CaLi₂GeSe₄ (#121) / PET-OMat-S (machine-learned potential) (remark: without LO-TO splitting) / highest phonon wavenumber at q = 0 (without LO–TO splitting): 347 1/cm
Hg₂FeSeTe₂ (#12) / MACE-MPA-0 (machine-learned potential) (remark: without LO-TO splitting) / highest phonon wavenumber at q = 0 (without LO–TO splitting): 222 1/cm
C6H3Cl2NO2 (P21/m), at 2 GPa / rVV10 (remark: without LO-TO splitting) / highest phonon wavenumber at q = 0 (without LO–TO splitting): 3160 1/cm
Ir₂Fe₂TiZrSi₂ (#115) / PET-OMat-S (machine-learned potential) (remark: without LO-TO splitting) / highest phonon wavenumber at q = 0 (without LO–TO splitting): 379 1/cm
Hf3Mn2Ag (P4/mmm) / HSE06 (remark: without LO-TO splitting) / highest phonon wavenumber at q = 0 (without LO–TO splitting): 275 1/cm
Pd2AuAl (P4/mmm) / SOGGA (remark: without LO-TO splitting) / highest phonon wavenumber at q = 0 (without LO–TO splitting): 334 1/cm
La₂Sb₂Te₃ (#166) / LDA (remark: without LO-TO splitting) / highest phonon wavenumber at q = 0 (without LO–TO splitting): 150 1/cm
Ag₂SiSe₂S (#36) / MACE-MPA-0 (machine-learned potential) (remark: without LO-TO splitting) / highest phonon wavenumber at q = 0 (without LO–TO splitting): 421 1/cm
Mn₂Mo₃ (#123) / SevenNet-l3i5 (machine-learned potential) (remark: without LO-TO splitting) / highest phonon wavenumber at q = 0 (without LO–TO splitting): 232 1/cm
SrCuSb (P4/nmm) / r²SCAN (remark: doubtful: differences from other cells or methods may come from unequal k-meshes, smearings or other settings; without LO-TO splitting) / highest phonon wavenumber at q = 0 (without LO–TO splitting): 143 1/cm
Zr2Cu2GeSiSb2 (P-4m2) / HSE06 (remark: without LO-TO splitting) / highest phonon wavenumber at q = 0 (without LO–TO splitting): 301 1/cm
IrNiP (P4/nmm) / MACE-MPA-0 (machine-learned potential) (remark: without LO-TO splitting) / highest phonon wavenumber at q = 0 (without LO–TO splitting): 424 1/cm
HgInAsS (R3m) / PET-MAD-S 1.6 (machine-learned potential) (remark: without LO-TO splitting) / highest phonon wavenumber at q = 0 (without LO–TO splitting): 281 1/cm
Mg₃SSeTe (#44) / PBEsol (remark: without LO-TO splitting) / highest phonon wavenumber at q = 0 (without LO–TO splitting): 328 1/cm
NiCr₂Ge (#123) / LDA (remark: without LO-TO splitting) / highest phonon wavenumber at q = 0 (without LO–TO splitting): 321 1/cm
Mn2Hg2S3Te (Pmmm) / SevenNet-l3i5 (machine-learned potential) (remark: not the ground state; without LO-TO splitting) / highest phonon wavenumber at q = 0 (without LO–TO splitting): 240 1/cm
Ga₃AsTe₃ (#160) / PET-OMAD-S (machine-learned potential) (remark: without LO-TO splitting) / highest phonon wavenumber at q = 0 (without LO–TO splitting): 163 1/cm
Al₂PtRh (#225) / MACE-MPA-0 (machine-learned potential) (remark: without LO-TO splitting) / highest phonon wavenumber at q = 0 (without LO–TO splitting): 276 1/cm
Pt₂Pd₂Si (#65) / PET-OMat-S (machine-learned potential) (remark: without LO-TO splitting) / highest phonon wavenumber at q = 0 (without LO–TO splitting): 345 1/cm
Sn₄Si₂TeSe (#187) / PBEsol (remark: without LO-TO splitting) / highest phonon wavenumber at q = 0 (without LO–TO splitting): 237 1/cm
IrPt₉Mg₂ (#123) / PET-OMat-S (machine-learned potential) (remark: without LO-TO splitting) / highest phonon wavenumber at q = 0 (without LO–TO splitting): 281 1/cm
V5Ru4Ir (P4/mmm) / PET-OMat-S (machine-learned potential) (remark: without LO-TO splitting) / highest phonon wavenumber at q = 0 (without LO–TO splitting): 270 1/cm
C₂₆H₂₆S₂ (#2), at 3 GPa / rVV10 (remark: doubtful: the cell isn't fully relaxed; without LO-TO splitting) / highest phonon wavenumber at q = 0 (without LO–TO splitting): 3165 1/cm
AgSrAs (#71) / HSE06 (remark: without LO-TO splitting) / highest phonon wavenumber at q = 0 (without LO–TO splitting): 203 1/cm
InNi₂La (#166) / SevenNet-l3i5 (machine-learned potential) (remark: without LO-TO splitting) / highest phonon wavenumber at q = 0 (without LO–TO splitting): 200 1/cm
AlIn₆P₂Sb₅ (#160) / PET-MAD-S 1.6 (machine-learned potential) (remark: without LO-TO splitting) / highest phonon wavenumber at q = 0 (without LO–TO splitting): 423 1/cm
Cu₂BaS₂ (#139), +1.8% shear strain between [001] and [100] / r²SCAN (remark: doubtful: the differences between the cells may be largely numerical noise or rounding; without LO-TO splitting) / highest phonon wavenumber at q = 0 (without LO–TO splitting): 297 1/cm
YPd2Tl3 (P6/mmm) / PET-OMAD-S (machine-learned potential) (remark: without LO-TO splitting) / highest phonon wavenumber at q = 0 (without LO–TO splitting): 188 1/cm
CaIr2In7 (I4/mmm) / PET-OMat-S (machine-learned potential) (remark: without LO-TO splitting) / highest phonon wavenumber at q = 0 (without LO–TO splitting): 191 1/cm
GaV₂Si (#194) / PET-OMAD-S (machine-learned potential) (remark: without LO-TO splitting) / highest phonon wavenumber at q = 0 (without LO–TO splitting): 469 1/cm
HfV5 (Cmmm) / r²SCAN (remark: without LO-TO splitting) / highest phonon wavenumber at q = 0 (without LO–TO splitting): 261 1/cm
Cu₃Rh₅ (#65) / HSE06 (remark: without LO-TO splitting) / highest phonon wavenumber at q = 0 (without LO–TO splitting): 238 1/cm